Calculated properties

tetragonal Al4NPAs2 (I-42m, #121) by PET-MAD-S 1.6 (machine-learned potential) -> heat of formation -0.7 eV/atom
orthorhombic Zn3SSeTe(1 0 0) slab (Imm2, #44), 6.1 Å film by HSE06@PBE -> valence band maximum below the vacuum level 5.8 eV
orthorhombic InBi3Te6(1 1 0) slab (Cmc2_1, #36), 9.6 Å film by r2SCAN -> E_surf 0.0 J m⁻²
YClBr2 (C2/m), sheet, 1 layer by HISS -> theoretical min. direct gap 6.113 eV
trigonal W2Nb3TaC3 (P3m1, #156), neutral niobium on the tantalum site, 36-atom cell by HSE06 -> near-Fermi-level density of states (DOS, window half-width ≈ 0.4 eV) 0.305 states/eV per atom
orthorhombic Ga2InBa5 (Fmmm, #69), tin at the gallium position, 1 in 8 by r2SCAN -> near-Fermi-level density of states (DOS, window half-width ≈ 0.4 eV) 1.008 states/eV per atom
cubic NbRb2Cl6 (Fm-3m, #225), tellurium at the chlorine position, 1 in 24 by HSE06 (remark: doubtful: the cells may be in different spin or electronic states, so their differences needn't come from the stated change) -> near-Fermi-level density of states (DOS, window half-width ≈ 0.4 eV) 0.341 states/eV per atom
tetragonal Mo3WNb(1 0 0) slab (I4mm, #107), 6.3 Å film by r2SCAN (remark: doubtful: the cells may differ in a second way, such as a distortion that only some of them made, so their differences needn't come from the stated change) -> E_surf 3.6 J m⁻²
Sc2C (P-3m1), (11-20) surface, 9.9 Å film by HSE06 -> vacuum work function 3.0 eV
tetragonal AuRu4Sc5(1 1 0) slab (P4/mmm, #123), 4.5 Å film by LDA (remark: doubtful: it includes the strain energy of another functional's geometry) -> E_surf 2.1 J m⁻²
monoclinic Cu2Ca4SO5 (C2/m, #12) by PBEsol -> V/N 15 A^3/atom
perovskite RuCaO3(0 0 1) slab, 7.9 Å film by PBEsol (remark: doubtful) -> E_surf 1.4 J m⁻²